First-principles data

When trigonal ordered Ge₀.₇₅Si₀.₂₅ [P3̄m1] is calculated with DFT (r2SCAN), the volume per atom is 22.1 A^3/atom. We ran DFT-PBE on NdGeSi [Imma] (-3% biaxial strain in the (001) plane) and found that its calculated band gap Eg is 0.00 eV. When monoclinic thallium tetrachlorozincate [P2₁] is calculated with PET-OMat-S (machine-learned potential), the shear modulus (VRH average) is 3.61 GPa, the aggregate Young's modulus Y (VRH) is 9.47 GPa, the ν_VRH is 0.311, the longitudinal sound velocity vl (polycrystalline) is 1.709 km/s, the polycrystalline shear wave velocity is 0.894 km/s and the θD from elastic constants is 93.44 K. We ran DFT-PBEsol on Ga2Al2B3As7 [I-4m2] (-2.4% uniaxial strain along [100]) and found that its volume per atom is 18.3 A^3/atom.